Calculated properties

formula, space group, method, lattice parameter a [angstrom], unit-cell parameter c [angstrom], crystal density [g/cc], mean nearest-neighbor separation [angstrom]
HfIrGe, "P-6m2, #187", r²SCAN, 4.329, 3.044, 14.91, 2.641